DFT results

compound & symmetry & functional & result \\
\hline
La2Mn2O3Se2 & I4/mmm, no. 139 & r2SCAN meta-GGA & G-modulus 45 GPa; tensile modulus 114 GPa \\
bulk Janus 3R-molybdenum sulfide selenide & - & r2SCAN+rVV10 & average volume per atom 19 Å^3/atom \\